Computed values

[r2SCAN meta-GGA] tantalum boride Ta5B12 in R-3m, rhombohedral: line resistivity at 8 nm linewidth and 300 K (square cross-section, r2SCAN) = 34.6 μΩ-cm
[r2SCAN meta-GGA] nickel beryllium silicide Ni2BeSi in Fm-3m, cubic: line resistivity at 8 nm linewidth and 300 K (square cross-section, r2SCAN) = 17.5 μΩ-cm
[r2SCAN meta-GGA] L10 PtHg: line resistivity at 8 nm linewidth and 300 K (square cross-section, r2SCAN) = 15.6 μΩ-cm
[r2SCAN meta-GGA] lead platinum oxide PbPt6O8 in Pm-3, cubic: line resistivity at 8 nm linewidth and 300 K (square cross-section, r2SCAN) = 25.2 μΩ-cm
[r2SCAN meta-GGA] Y5RhAu9 in I4: line resistivity at 8 nm linewidth and 300 K (square cross-section, r2SCAN) = 36.3 μΩ-cm
[r2SCAN meta-GGA] Sc2TiN2 in P-3m1: line resistivity at 8 nm linewidth and 300 K (square cross-section, r2SCAN) = 33.8 μΩ-cm
[r2SCAN meta-GGA] nickel phosphide NiP2 in Pnnm, orthorhombic: line resistivity at 8 nm linewidth and 300 K (square cross-section, r2SCAN) = 46.3 μΩ-cm
[r2SCAN meta-GGA] TiTa3 in R3m: line resistivity at 8 nm linewidth and 300 K (square cross-section, r2SCAN) = 58.9 μΩ-cm
[r2SCAN meta-GGA] copper rhodium telluride CuRhTe2 in P-3m1, trigonal: line resistivity at 8 nm linewidth and 300 K (square cross-section, r2SCAN) = 58.3 μΩ-cm
[r2SCAN meta-GGA] Ti3B2C2 in R-3m: line resistivity at 8 nm linewidth and 300 K (square cross-section, r2SCAN) = 37.9 μΩ-cm
[r2SCAN meta-GGA] scandium zirconium nitride Sc3ZrN4 in Pm-3m, cubic: line resistivity at 8 nm linewidth and 300 K (square cross-section, r2SCAN) = 25.3 μΩ-cm
[r2SCAN meta-GGA] Sr-Ga-Sn compound SrGaSn in P3m1, trigonal: line resistivity at 8 nm linewidth and 300 K (square cross-section, r2SCAN) = 107.9 μΩ-cm
[r2SCAN meta-GGA] La-Ni-Sn compound LaNiSn2 in Cmcm, orthorhombic: line resistivity at 8 nm linewidth and 300 K (square cross-section, r2SCAN) = 39.4 μΩ-cm
[r2SCAN meta-GGA] vanadium nickel boride V3NiB5 in Cmcm, orthorhombic: line resistivity at 8 nm linewidth and 300 K (square cross-section, r2SCAN) = 30.9 μΩ-cm
[r2SCAN meta-GGA] holmium niobium boride HoNbB4 in P6/mmm, hexagonal: line resistivity at 8 nm linewidth and 300 K (square cross-section, r2SCAN) = 22.1 μΩ-cm
[r2SCAN meta-GGA] Y4PtAu3Sn4 in P-43m: line resistivity at 8 nm linewidth and 300 K (square cross-section, r2SCAN) = 79.0 μΩ-cm